1. gas-phase conversion of Sc(OH)Cl2 to Sc(OH)2Cl via protonolysis by H2O with release of HCl: collision-limit rate theory on PBE0-D3(BJ)//ωB97X-D3(BJ) (remark: the same calculation in ωB97M-V missed its lab check on rates; no saddle was found, and the real rate may be far lower; the pair may be trapped as a complex) log10 k∞ at 100 °C (upper limit, k∞ in cm³ molecule⁻¹ s⁻¹) -14.9, log10 k∞ at 200 °C (upper limit, k∞ in cm³ molecule⁻¹ s⁻¹) -13.6, log10 k∞ at 300 °C (upper limit, k∞ in cm³ molecule⁻¹ s⁻¹) -12.8, log10 k∞ at 400 °C (upper limit, k∞ in cm³ molecule⁻¹ s⁻¹) -12.1
2. amorphous-phase ZnSnO3, reaction Zn-O + H2O → Zn-OH + H-O of one molecule with one Zn-O bond, at a typical 2.06 Å Zn–O bond (attacked Zn with CN = 5 to O, leaving O bound to 2 Sn + 2 Zn, angles 104°, 109° and 110° to the bond), at the saddle point: r2SCAN+rVV10 (remark: a learned potential made the glass; other bonds change too; the highest of 2 saddles; the H passes by way of another atom; a higher saddle may lie on the way) Bader charge on the attacked Zn atom 1.30 e, AIM charge on the departing oxygen atom -1.31 e, q_Bader(O of the molecule) -1.30 e, QTAIM charge of the transferred H atom 0.64 e
3. (111) face of bare aluminum, ordered monolayer of the sulfonic acid C10H5F17O3S (R-SO3H → RSO3* + ½ H2, R = 1H,1H,2H,2H-perfluorodecyl), 3.63 molecules per square nanometre, with 1 in the computational cell: r2SCAN+rVV10 on rev-vdW-DF2 geometries (remark: not checked against measurements) WF of the uncoated surface 4.17 eV
4. intermediate in the aqueous cleavage of the Si-Si bond of SiF3-SiH2BH3⁻ (a cluster model of boron-doped silicon) by OH⁻, 3 further explicit waters, etchant at 1 mol/L, associative path; at this point: adduct: ωB97M-V/SMD//B3LYP-D4 (remark: continuum solvation is poor at so high a charge) Wiberg index of the scissile Si–Si bond to the leaving group 0.90, IAO-derived charge of the silicon center 1.59 e, q_IAO(leaving Si) 0.22 e, Wiberg bond index of the newly formed Si–O bond 0.68
5. an O vacancy in amorphous In-W oxide (In:W = 14:1), mean over 9 sites with 4 In around the O site, Fermi level at the conduction band minimum, against ½O2: HSE06 hybrid DFT (remark: a learned potential made the glass; not checked against measurements; single trapped electrons weren't searched, and may be lower in hybrids; some of its traps are shallow in r2SCAN, and may ionise in a larger cell; at some sites another trap is over 1 eV lower) energy of formation for charge state 0 3.10 eV
6. reaction Ti(CH3)2Cp2(g) + Si2H6(g) → TiSi2(s) + 4 CH3CCH(g) + 3 H2(g): CCSD(T) with measured sublimation enthalpies and rev-vdW-DF2's formation energy of the solid ΔH(298 K) of reaction 4.89 eV
7. Si3H8 on Co/Si-terminated CoSi(100) in the presence of preadsorbed CO (3.4 × 10¹⁴ cm⁻²), surface cell area 1.17 nm²: r2SCAN+rVV10//rev-vdW-DF2 (remark: the same calculation in rev-vdW-DF2 missed its lab check on clean surfaces; it may split as it lands; the slab's lower magnetic state isn't used) E_ads (negative if bound) -2.83 eV
8. 3C-SiC (space group F-43m, No. 216), boron dopant on a carbon site paired with a boron dopant on a silicon site, 3C polytype, defect charge -1, C_3v-symmetric configuration: PBEsol at r2SCAN's lattice average B–C distance over 3 C neighbors of the defect B atom closest to C 1.694 Å, average B–Si distance over 3 Si neighbors of the defect B atom closest to Si 1.939 Å